[B3LYP-D4/C-PCM with no outer waters] aqueous [Ni(C2H4NO2)(H2O)4]⁺, octahedral, triplet, ligand bound by 1 O on N and 1 carbonyl O, protonated at amide N; ligand, in any protonation state: acetohydroxamate (remark: a structure keeps a stray imaginary mode): bond length from Ni to the ligand's O on N = 2.017 Å, bond length from Ni to the ligand's carbonyl O = 2.044 Å, shortest nickel–water bond length = 2.104 angstrom, d_max(Ni–OH2) = 2.126 angstrom